First-principles data

* gas-phase abstraction Ti(CH3)2Cp2 + H → Ti(CH2)(CH3)Cp2 + H2: ωB97X-D3(BJ) reaction entropy at 298 K and 1 bar 24.0 J/(mol K), zero-point contribution to the reaction enthalpy -7.6 kJ/mol
* aqueous reaction SiH(OH)₂-NHSiH₃ + H₃PO₄ + H₃O⁺ (Si–N cleavage, silicon nitride cluster model), explicit solvation by 3 extra waters, 1 molar etchant in preassociated form, associative channel: LC-ωPBE-D3(BJ)/SMD//B3LYP-D4 (remark: this method missed its lab check; the change with temperature is unreliable; ωB97M-V's Si-N barriers are far below those from measured etch rates) log10 of the Eyring rate per bond in s⁻¹ (80 °C, 1 mol/L of preassociated etchant) 8.7, log10 of the Eyring rate per bond in s⁻¹ (160 °C, 1 mol/L of preassociated etchant) 7.6
* α-quartz SiO2 (space group P3221), Ge on Si's site next to Sn on Si's site, charge -1, spin 1/2, about C1 symmetry, nucleus: O with 1 Si at 1.61 Å and 1 Ge at 1.75 Å, 3.33 Å from the atom with the most spin: HSE06 (remark: a lower, rearranged state exists) net p spin on the atom (in its PAW sphere) 0.006 electrons
* InP (space group F-43m), recoiling In atom, bonded to 4 P, 144-atom cell at 0 K, kicked about 3° off [111], 3° from pointing at a bonded neighbour, on a line that passes 0.1 Å from the P atom 2.5 Å ahead, one trajectory after a recoil of 11.9 eV: HSE06 on r2SCAN geometries (remark: not checked against measurements) potential energy over the perfect crystal's (at the trajectory's highest frame) 10.60 eV
* cubic gallium antimonide, antimony vacancy next to a silicon-for-antimony substitution, charge +2, atom: Sb with 4 Ga at 2.60 to 2.69 Å, 4.4 Å from the defect: r2SCAN Bader charge of Sb (ground state) -0.31 e, change in the Bader charge of Sb (from the perfect crystal) 0.00 e
* MeOH adsorbed on bare tetragonal SrTiO3(001), TiO2-ended, molecular adsorption, coverage 0.83 nm⁻²: ωB97M-V//r2SCAN+rVV10 (remark: the real surface's reconstruction is left out) adsorption energy (negative if bound) -1.17 eV
* step MoO₂I₂* + B* → MoO₂I* + BI* on Mo(110) with a preadsorbed B coverage of 23.2 nm⁻², lateral cell area: 1.12 nm²: RPBE//rev-vdW-DF2 (remark: the path may rise further; only an estimate, as no saddle converged) activation barrier from the separately adsorbed reactants 0.72 eV
* zirconium carbide (space group Fm3̄m, no. 225), Fe impurity, rich limits from the elemental reference phases or the onset of spontaneous vacancy formation, neglecting secondary compound phases: PBEsol on r2SCAN geometries (remark: the same calculation in r2SCAN missed its lab check) equilibrium activation energy of diffusion by C vacancies, from its most stable site (Zr-rich) 1.89 eV, equilibrium activation energy of diffusion by C vacancies, from its most stable site (C-rich) 4.79 eV
* monoclinic gallium oxide, mercury-for-gallium substitution, charge 0, spin 1/2, on the Ga site with 6 O at a mean 2.00 Å, about C1 symmetry, nucleus: Hg with 6 O at 2.10 to 2.40 Å, part of the defect and with the most spin: PBEsol on HSE06 geometries net spin on the atom (in its Voronoi cell) 0.249 electrons
* Mg+Ti co-substituted Al₀.₇₅Sc₀.₂₅N in the zinc blende structure (cation site fractions: Mg 8.33%, Ti 8.33%), fully relaxed, single Al₂₈Sc₁₂Ti₄Mg₄N₄₈ SQS: HSE06 on r2SCAN+rVV10 geometries (remark: not checked against measurements) highest filled level relative to the wurtzite phase's (aligned at the anions) -0.03 eV, lowest empty level relative to the wurtzite phase's (aligned at the anions) 0.04 eV
* a-GeSe, reaction Ge-Ge + H2O → Ge-OH + H-Ge of one molecule with one Ge-Ge bond, at one 2.65 Å bond picked for a low transition state, with the attacked Ge bonded to 2 Se and 2 Ge, and the leaving Ge to 2 Se and 2 Ge at angles of 99°, 108° and 140° to the bond, in the product: r2SCAN+rVV10 (remark: a learned potential made the glass) Bader charge of the attacked Ge 0.95 e, Bader charge of the leaving Ge 0.73 e, Bader charge of the molecule's O -1.27 e, Bader charge of the transferred H -0.06 e
* zincite (zinc oxide), nitrogen-for-oxygen substitution next to a copper-for-zinc substitution, charge +3, spin 1/2, about Cs symmetry, nucleus: O with 4 Zn at 1.91 to 2.10 Å, 4.01 Å from the atom with the most spin: HSE06 (remark: may be spin-contaminated) principal ¹⁷O hyperfine value (smallest in size) 5.80 MHz, principal ¹⁷O hyperfine value (middle in size) 6.18 MHz, principal ¹⁷O hyperfine value (largest in size) 13.4 MHz, core-polarization part of the isotropic ¹⁷O hyperfine coupling -1.84 MHz
* SiMe3(NHSiMe3) adsorbed on bare In0.5Ga0.5As(110), molecular adsorption, coverage 0.51 nm⁻²: rev-vdW-DF2//r2SCAN+rVV10 (remark: the same calculation in r2SCAN+rVV10 missed its lab check; the alloy is an ordered stand-in) adsorption energy (negative if bound) -0.69 eV
* titanium nitride (space group Fm3̄m, no. 225), vacancy-mediated migration of gallium, N-site substitutional–vacancy pair, vacancy also on the N site: r2SCAN (remark: not checked against measurements; activation energies built on it missed their lab check) migration barrier (in all three dimensions) 3.06 eV, top of the highest hop in which the guest moves (above the lowest guest-vacancy pair) 2.45 eV
* Sn diffusion along the Σ11 [11̄0] symmetric tilt boundary with a (113) boundary plane in fcc Ir: RPBE (remark: the same calculation in r2SCAN missed its lab check) segregation energy from its most stable site in bulk Ir (negative if bound) -0.43 eV
* interstitial C atom close to the interface between Al₂O₃ and 4H-SiC(0001), Al₂O₃/4H-SiC(0001̄) C-face interface 2, 0.5 Å into the amorphous Al₂O₃, neighbours 1 C, 3 Si at q = +2 and 2 Al, 1 C, 1 Si at q = -4: HSE06 (remark: one site in one model; includes a wider rearrangement of the stack; its depth differs with its charge; this method missed its lab check; includes rebonding) mass-weighted displacement ΔQ between the charge states (+2/0) 14.5 amu^½ Å
* monoclinic HfO₂(1̄11), starting from the bare surface, with 2 F put in place of O at 0.8 per nm², recoil ejection of HfF2 from the surface, one trajectory at a recoil energy of 21.24 eV, collective outward-normal kick to HfF₂ including bridging ligands, 5 Hf-O and 3 F-Hf surface bonds, Hf 1.23 Å below the highest atom, 1.31 nm² cell, 0 K, departing species defined as the kicked atoms and any ligands hanging on them, excluding any that split off: r2SCAN molecular dynamics rise of the departing fragment (at 13.52 fs) 0.57 Å, rise of the departing fragment (at 26.99 fs) 1.08 Å, rise of the departing fragment (at 41.92 fs) 1.57 Å, rise of the departing fragment (at 57.28 fs) 2.02 Å, rise of the departing fragment (at 76 fs) 2.51 Å, rise of the departing fragment (at 100.72 fs) 3.01 Å
* wurtzite GaN (space group P63mc), Ca on Ga's site next to interstitial H, charge +1, spin 1/2, about C1 symmetry, nucleus: Ga with 4 N at 1.93 to 1.96 Å, 1.96 Å from the atom with the most spin: r2SCAN on HSE06 geometries quadrupole coupling eQVzz/h of ⁶⁹Ga 16.6 MHz, net spin on the atom (in its Voronoi cell) -0.007 electrons
* amorphous phase of In-Ga-Zn-O with 1:2:1 cation stoichiometry, Ga atom (bonded to 5 O; 2.44 Å from the defect) at an O vacancy (charge +2; the missing O was bonded to 1 In and 2 Ga; nearest metals In at 2.4 Å, Ga at 2.4 Å, Zn at 2.7 Å, Zn at 2.8 Å and Zn at 3.0 Å): HSE06 on r2SCAN geometries (remark: such values missed their lab check; a learned potential made the glass) quadrupole coupling C_Q of ⁷¹Ga -39.1 MHz
* zinc-blende AlAs (space group F-43m), Re on Al's site: HSE06 (remark: spin-orbit coupling matters here, and is left out; less sure for a partly filled d or f shell; a charge may not be stable) transition level above valence band (+2/+1) 0.21 eV, transition level below conduction band (+2/+1) 1.88 eV, transition level above valence band (0/-1) 1.98 eV, transition level below conduction band (0/-1) 0.11 eV
* β2(2×4) reconstruction of otherwise bare InAs(001), reaction C2H5* + H* → C2H6(g) (recombinative desorption) at a threefold atom at the trench's edge and the dimer atom that it bears (In-C2H5 and As-H), lateral cell area of 2.96 nm²: r2SCAN+rVV10 (remark: not checked against measurements) reaction energy (to the separated products) -0.29 eV, reaction energy (to the adsorbed products, before desorption) -0.61 eV, desorption energy of the gaseous product 0.32 eV
* H-terminated Si(100)-(2×1) (one H per dimer atom), band of the umbrella of CH3 bonded to C (one mode per cell) at the reacting site after the step Si-H* + Ru(EtCp)(dmpd) → Si-Ru(EtCp)* + Hdmpd (dmpd = 2,4-dimethylpentadienyl), A_cell = 1.2 nm²: r2SCAN+rVV10 (remark: the product may have lower forms) harmonic wavenumber 1392 cm-1
* InAl3P4 (space group P-43m), Sn on P's site, an ordered alloy: HSE06 (remark: the host's gap may be too narrow; not checked against measurements) transition level above valence band (+1/0) 0.55 eV, transition level below conduction band (+1/0) 1.86 eV, transition level above valence band (0/-1) 1.07 eV, transition level below conduction band (0/-1) 1.34 eV
* TaI5 adsorbed on Si-terminated TaSi2(10-12) precovered with 11.8 Si per nm², 1.53 nm² cell: rev-vdW-DF2 (remark: this method missed its lab check on clean surfaces; an adsorbed state may be short-lived) adsorption energy (negative if bound) -2.15 eV